Simulation summary

amorphous HfO2 film surface with an areal OH density of 6.7/nm², reaction O-H* + Hf(NMe2)4 → O-Hf(NMe2)3* + HNMe2 (Hf(NMe2)4 = tetrakis(dimethylamido)hafnium) at a full inhibitor layer of butanethiol (bound by BuSH + OH* → C4H9S* + H2O; 3.3 per nm²), 1.19 nm² cell, gas at 10 Pa by transition-state theory on r2SCAN+rVV10 (remark: not checked against measurements; no saddle was found; one patch of a glass that a learned potential made; the products lie above the transition state; with estimated vibrations) => log10 of the reaction probability at 250 °C -5.7
bare TiN(100), reaction Ru(chd)(CO)3 → C9H7O3Ru* + H* (by C-H scission, on the surface's metal atoms; Ru(chd)(CO)3 = tricarbonyl(1,3-cyclohexadiene)ruthenium) at a full inhibitor layer of butanethiol (bound by BuSH → C4H9S* + ½ H2; 5.6 per nm²), 1.78 nm² cell, gas at 10 Pa by transition-state theory on rev-vdW-DF2//r2SCAN+rVV10 (remark: not checked against measurements; from a constrained structure, not a true saddle; the inhibitors move aside, over an unknown barrier; the reference layer relaxed to a lower form; with estimated vibrations) => log10 of the reaction probability at 250 °C -56.3
clean W(110), reaction Hf(NO3)4 → HfN4O12* (with its ring open) at a full inhibitor layer of (dimethylamino)trimethylsilane (bound by SiMe3(NMe2) → SiC5H14N* + ½ H2; 2.0 per nm²), less one molecule per cell,, 1.48 nm² cell, gas at 10 Pa by transition-state theory on r2SCAN+rVV10 (remark: not checked against measurements; an upper limit; with estimated vibrations) => log10 of the reaction probability at 250 °C 0.0
non-crystalline Si3N4 with 4.3 surface NH2 and 4.3 surface NH per square nanometer, reaction N-H* + Mo(NMe2)4 → N-Mo(NMe2)3* + HNMe2 (Mo(NMe2)4 = tetrakis(dimethylamido)molybdenum), 1.16 nm² cell, gas at 10 Pa by transition-state theory on optB88-vdW//r2SCAN+rVV10 (remark: r2SCAN+rVV10 missed its lab check on sticking probabilities; its edge-sharing tetrahedra may be unusually reactive; one patch of a glass that a learned potential made; the slab has a lower form) => log10 of the reaction probability at 250 °C -4.2
clean Mo(110), reaction [C4H9O3P]H* + MoCl5 → [C4H9O3P]MoCl4* + HCl at a full inhibitor layer of butylphosphonic acid (bound by BuPO3H2 → PC4H10O3* + ½ H2; 5.9 per nm²), 1.54 nm² cell, gas at 10 Pa by transition-state theory on rev-vdW-DF2//r2SCAN+rVV10 (remark: not checked against measurements; each molecule is taken to wait as the bound ion; from a constrained structure, not a true saddle; with estimated vibrations) => log10 of the reaction probability at 400 °C -33.8
clean Ru(0001), reaction [C4H10O3P]H* + MoCl5 → [C4H10O3P]MoCl4* + HCl at a full inhibitor layer of butylphosphonic acid (bound by BuPO3H2 → PC4H10O3* + ½ H2; 5.7 per nm²), 1.57 nm² cell, gas at 10 Pa by transition-state theory on rev-vdW-DF2//r2SCAN+rVV10 (remark: not checked against measurements; each molecule is taken to wait as the bound ion; from a constrained structure, not a true saddle; the reference layer relaxed to a lower form; with estimated vibrations) => log10 of the reaction probability at 400 °C -27.2
oxidative addition reaction Pt(CH3)2(CO) + NH3 → PtH(CH3)2(NH2)(CO) in the gas phase by transition-state theory with Eckart tunneling on ωB97M-V//ωB97X-D3(BJ) (remark: this method missed its lab check on rates; may be far slower at low pressure) => decadic logarithm of the fraction of reactive collisions in the infinite-pressure limit at 100 °C -18.6, decadic logarithm of the fraction of reactive collisions in the infinite-pressure limit at 200 °C -15.6, decadic logarithm of the fraction of reactive collisions in the infinite-pressure limit at 300 °C -13.6, decadic logarithm of the fraction of reactive collisions in the infinite-pressure limit at 400 °C -12.2
amorphous MoO3 with 4.1 OH/nm² (model of the native oxide on Mo), reaction [C4H9O3P]H* + HfCl4 → [C4H9O3P]HfCl3* + HCl at a full inhibitor layer of butylphosphonic acid (bound by BuPO3H2 + OH* → PC4H10O3* + H2O; 3.4 per nm²), 1.46 nm² cell, gas at 10 Pa by transition-state theory on HSE06-D3(BJ)//r2SCAN+rVV10 (remark: not checked against measurements; from a constrained structure, not a true saddle; one patch of a glass that a learned potential made; with estimated vibrations) => log10 of the reaction probability at 250 °C 0.0
amorphous Al2O3 film surface with an areal OH density of 7.2/nm², reaction O-H* + Mo(NtBu)2(NMe2)2 → O-Mo(NtBu)2(NMe2)* + HNMe2 (Mo(NtBu)2(NMe2)2 = bis(tert-butylimido)bis(dimethylamido)molybdenum) at a full inhibitor layer of (dimethylamino)trimethylsilane (bound by SiMe3(NMe2) + H* → SiC3H9* + C2H7N; 2.7 per nm²), less one molecule per cell,, 1.11 nm² cell, gas at 10 Pa by transition-state theory on optB88-vdW//r2SCAN+rVV10 (remark: not checked against measurements; from a constrained structure, not a true saddle; one patch of a glass that a learned potential made; the slab has a lower form; the true top may be higher; with estimated vibrations) => log10 of the reaction probability at 250 °C -4.9
gas-phase reaction MoO2Br2 + SiCl(OSiH3)3 → MoO(OSi(OSiH3)3)Br2Cl, second reactant: a molecular model of a chloride; surface modeled: silica by transition-state theory with Eckart tunneling on ωB97M-V//ωB97X-D3(BJ) (remark: not checked against measurements; another of the model's groups binds in the highest saddle, which may lie too low) => decadic logarithm of the fraction of reactive collisions in the infinite-pressure limit at 100 °C -20.0, decadic logarithm of the fraction of reactive collisions in the infinite-pressure limit at 200 °C -17.5, decadic logarithm of the fraction of reactive collisions in the infinite-pressure limit at 300 °C -15.9, decadic logarithm of the fraction of reactive collisions in the infinite-pressure limit at 400 °C -14.8
amorphous Si2N2O with 1.7 NH2, 3.4 OH and 3.4 NH per nm², reaction N-H* + BCl3 → N-BCl2* + HCl, 1.18 nm² cell, gas at 10 Pa by transition-state theory on ωB97M-V//r2SCAN+rVV10 (remark: r2SCAN+rVV10 missed its lab check on sticking probabilities; its edge-sharing tetrahedra may be unusually reactive; one patch of a glass that a learned potential made; the slab has a lower form; with estimated vibrations) => log10 of the reaction probability at 250 °C 0.0
amorphous TiO2 film surface with an areal OH density of 4.1/nm², reaction [C6H6N]* + Ti(NMe2)4 → NMe2* + [C6H6N]Ti(NMe2)3 (Ti(NMe2)4 = tetrakis(dimethylamido)titanium) at a full inhibitor layer of aniline (bound by aniline + OH* → C6H6N* + H2O; 2.7 per nm²), less one molecule per cell,, 1.46 nm² cell, gas at 10 Pa by transition-state theory on rev-vdW-DF2//r2SCAN+rVV10 (remark: not checked against measurements; no saddle was found; one patch of a glass that a learned potential made; the products lie above the transition state; with estimated vibrations) => log10 of the reaction probability at 250 °C -1.3